| Formula | Space group | System | Method | Result |
|---|---|---|---|---|
| BaPbZr2O6 | Pmm2, orthorhombic | +3% biaxial strain in the (001) plane, other dimensions held | PET-MAD-S 1.6 (machine-learned potential) | E_strain 26.25 meV per atom; mean in-plane normal stress in the tension-positive convention 8.822 GPa |
| alpha-CsCl | - | +1.5% biaxial strain in the (111) plane | r2SCAN | E_strain 1.229 meV per atom; mean in-plane normal stress in the tension-positive convention 0.476 GPa |
| In3PAs2 | P3m1, trigonal | -1% uniaxial strain along [0001] | PBE | E_strain 0.802 meV per atom; stress along the uniaxial loading direction (positive for tension) -0.859 GPa |
| ordered SnS0.25Se0.25Te0.5 | P2/m, monoclinic | -3% biaxial strain in the (001) plane | PET-OMAD-S (machine-learned potential) | E_strain 7.325 meV per atom; mean in-plane normal stress in the tension-positive convention -1.442 GPa |
| ordered CsTa0.5Nb0.5O3 | Pmm2, orthorhombic | -3.6% biaxial strain in the (001) plane, other dimensions held | PET-MAD-S 1.6+D3(BJ) (machine-learned potential) | E_strain 40.37 meV per atom; mean in-plane normal stress in the tension-positive convention -10.74 GPa |
| GaAl2PAs2 | P3m1, trigonal | -3.6% biaxial strain in the (0001) plane, other dimensions held | PET-MAD-S 1.6 (machine-learned potential) | E_strain 34.74 meV per atom; mean in-plane normal stress in the tension-positive convention -7.589 GPa |
| SnSO4 | - | sheet, +1% biaxial strain in its plane | PET-OMat-S+D3(BJ) (machine-learned potential) | E_strain 0.277 meV per atom; mean in-plane 2D stress (positive = tensile) 0.130 N/m |
| Pb7SnS4Se4 | Cmmm, orthorhombic | -1.5% biaxial strain in the (100) plane | PBEsol | E_strain 4.264 meV per atom; mean in-plane normal stress in the tension-positive convention -1.698 GPa |
| SnSi2Ge3 | Imm2, orthorhombic | -3% uniaxial strain along [010], other dimensions held | PBEsol | E_strain 9.796 meV per atom; stress along the uniaxial loading direction (positive for tension) -4.593 GPa |
| Si7Ge3Sn4 | Imm2, orthorhombic | +1.5% uniaxial strain along [010], other dimensions held | GFN1-xTB (tight binding) | E_strain 1.993 meV per atom; stress along the uniaxial loading direction (positive for tension) 1.619 GPa |
| HfGeTe4 | Cmc2_1, orthorhombic | -0.75% biaxial strain in the (010) plane | PET-OMAD-S+D3(BJ) (machine-learned potential) | E_strain 0.844 meV per atom; mean in-plane normal stress in the tension-positive convention -0.663 GPa |
| zincblende CdTe | - | -1% uniaxial strain along [111] | PBE | E_strain 0.521 meV per atom; stress along the uniaxial loading direction (positive for tension) -0.450 GPa |